Calculated properties

Compound & Case & Functional & Remark & Highest harmonic wavenumber of H [cm-1] & Bader charge of H [e] \\
\hline
one H sitting in an O vacancy of amorphous Sn-Zn oxide having Sn:Zn = 2:1 & charge -1, with H bonded to Zn at 1.61 Å, Zn at 1.70 Å, and 2.63 Å from the nearest O & DFT-r2SCAN & a learned potential made the glass; this method's wavenumbers just missed their lab check & 1796 & -0.43 \\
amorphous indium lanthanum oxide (In:La = 5:1 in atomic ratio) with interstitial hydrogen & charge -1, with H bonded to In at 1.90 Å, and 2.65 Å from the nearest O & DFT-r2SCAN & a learned potential made the glass; this method's wavenumbers just missed their lab check & 1256 & -0.52 \\
interstitial H in amorphous In-Mg oxide (In:Mg = 5:1) & charge -1, with H bonded to In at 1.74 Å, Mg at 1.90 Å, and 2.34 Å from the nearest O & DFT-r2SCAN & a learned potential made the glass; this method's wavenumbers just missed their lab check & 1935 & -0.49 \\